DFT results

Calculations on a neutral Sn_Si center in Zr5Sn3Si (space group P63/mcm) (36-atom cell) with r2SCAN yield a density of states within about 0.4 eV of the Fermi energy of 0.543 states/eV per atom. With PET-OMAD-S (machine-learned potential), we obtain for ScRhCu2 (space group I4/mmm) a bulk modulus B of 142 GPa.